Formula, Symmetry, System, Method, Remark, Result
Janus SnSSe, -, "freestanding sheet, number of layers: 1", HSE06@PBE, -, calculated smallest direct gap 2.118 eV
L12 Ag3In, -, "neutral O interstitial defect (O_{i}), indium-rich, 32 atoms/cell", vdW-DF, doubtful: it includes the strain energy of another functional's geometry, defect formation energy -0.5 eV
Ni2Si, Fm-3m, "(110) surface, 9.4 Å film", r²SCAN, doubtful: it includes the strain energy of another functional's geometry, surface energy 1.8 J/m²
trigonal ScCu2InO4, "P-3m1, no. 164", "neutral native Sc interstitial (Sc_{i}), 32-site supercell, all Δμ = 0 relative to the elemental phases", LDA, -, defect formation energy -0.8 eV